Mg2InSc3Cu6 in Immm by optB88-vdW (remark: doubtful: it includes the strain energy of another functional's geometry) => formation energy referenced to the Fm-3m phases of MgScCu2 and InScCu2 -1.463 meV atom⁻¹